Computed values

monoclinic HfO2 (space group P21/c), W on Hf's site, charge +1, spin 1/2, about C1 symmetry, nucleus: Hf with 7 O at 2.04 to 2.23 Å, 3.42 Å from the atom with the most spin / PBEsol on HSE06 geometries (remark: hardly checked against measurements for such a metal; the isotropic part lacks core polarization) / ¹⁷⁷Hf Fermi contact hyperfine interaction 30.6 MHz / axial hyperfine constant b of hafnium-177 with A∥ = a + 2b 1.13 MHz